First-principles data

1. a-SiO₂/a-InGaZnO₄ stack, O atom (bonded to 1 H at 1.01 Å, 1 Zn at 2.09 Å and 2 In at 2.14 to 2.21 Å; bonded to the added H; 2.3 Å into the amorphous InGaZnO4 from the interface) at a Ga vacancy with added 2 H (charge -1; 2.4 Å into the amorphous InGaZnO4 from the interface) in a stack: PBEsol ΔSCF on HSE06 geometries (remark: atoms' shifts narrowly missed their lab check; one small model of the interface; includes a wider rearrangement of the stack; atoms move off their sites) core-level O 1s binding-energy shift (relative to the same atom without the defect) 0.93 eV, initial-state part of the O 1s shift (relative to the same atom without the defect) 0.40 eV, final-state (screening) part of the O 1s shift (relative to the same atom without the defect) 0.53 eV
2. bare, unpassivated (111) Cu₂O, O atom (in CH3O3S; bonded to S, and to Cu of the surface) of reacted MeSO3H (split into CH3O3S (on Cu) and H (on O)), areal coverage of 0.81 per square nanometer: HSE06 ΔSCF on r2SCAN+rVV10 geometries (remark: not checked against measurements; another termination may be more stable; the surface is metastable, as it has a lower form; includes a rearrangement of the slab; other products may be lower) core-level O 1s binding-energy shift (relative to O bonded to S in gaseous MeSO3H) -1.37 eV
3. (101) surface of α-cristobalite SiO₂ with a single-silanol density of 4.9 nm⁻², O atom (in a molecule with no bond to the surface; bonded to C and Si; accepting an H bond from O; one of 3 alike) of intact adsorbed Si(nPr)(OMe)3, areal coverage of 0.61 per square nanometer: HSE06 ΔSCF on r2SCAN+rVV10 geometries (remark: not checked against measurements) core-level O 1s binding-energy shift (relative to O bonded to C and Si in gaseous Si(nPr)(OMe)3) 0.76 eV
4. amorphous In-Ga-O with In:Ga = 1:2, O atom (neighbours Ga at 1.91 Å (which has 4 O), Ga at 1.92 Å (4 O), In at 2.26 Å (5 O); 1.64 Å from the defect) at an O vacancy (charge +2; the missing O was bonded to 3 Ga; nearest metals Ga at 1.9 Å, Ga at 2.1 Å, Ga at 2.4 Å, Ga at 3.1 Å and In at 3.3 Å): LAK ΔSCF on r2SCAN geometries (remark: not checked against measurements; a learned potential made the glass; without the cell's charged background, about 0.2 eV higher per unit of positive charge) core-level O 1s binding-energy shift (relative to its element's mean in the defect-free film) 0.86 eV